When tetragonal TaMo$_{4}$ [I4/m] (+1.2% isotropic strain within the (001) plane) is calculated with HSE06, the softest optical mode frequency at q = 0 (negative if unstable) is 152.7 cm-1.

When trigonal BaY$_{2}$Se$_{3}$ [P$\bar{3}$m1] (lattice fixed to that of BaLa$_{2}$Se$_{3}$) is calculated with MACE-MPA-0 (machine-learned potential), the softest optical mode frequency at q = 0 (negative if unstable) is 58.98 cm-1.